Simulation summary

1. rhombohedral YCd2BiO6 in R3, #146, Va_Cd^{0} center (site 2 of 2), supercell size: 30 atoms, reference: pure elements: PBEsol defect formation enthalpy ΔH_f 5.52 eV
2. trigonal TaVN in P3m1, #156, Va_V^{0} center, supercell size: 27 atoms, reference: pure elements: optB88-vdW (remark: doubtful: it includes the strain energy of another functional's geometry) defect formation enthalpy ΔH_f 2.60 eV
3. orthorhombic GaAl4Se7 in Pmn2_1, #31, Va_Al^{0} center (site 1 of 2), supercell size: 24 atoms, reference: pure elements: PBEsol defect formation enthalpy ΔH_f 2.89 eV
4. monoclinic IrAu2Zn5 in C2/m, #12, Ir_Zn^{0} center (next to 4 Ir and 8 Zn), supercell size: 32 atoms, reference: pure elements: MACE-MPA-0 (machine-learned potential) defect formation enthalpy ΔH_f -0.12 eV
5. rhombohedral Y8GaSb3Te4 in R-3m, #166, B_i^{0} center, supercell size: 32 atoms, reference: pure elements: LDA (remark: doubtful: it includes the strain energy of another functional's geometry) defect formation enthalpy ΔH_f 1.85 eV
6. triclinic LaZnGa3 in P-1, #2, Va_Zn^{0} center, supercell size: 30 atoms, reference: pure elements: r2SCAN+SOC (remark: doubtful: it includes the strain energy of another functional's geometry) defect formation enthalpy ΔH_f 0.44 eV
7. Zr2S3 in P-31c, neutral Zr vacancy (site 1 of 3), 40-atom cell, S-rich: SevenNet-0 (machine-learned potential) defect formation enthalpy ΔH_f -1.30 eV
8. rhombohedral Sc2N in R-3m, #166, Va_N^{0} center (site 1 of 2), N-rich case, periodic cell with 24 atoms: BEEF-vdW (remark: doubtful: it includes the strain energy of another functional's geometry) defect formation enthalpy ΔH_f 4.36 eV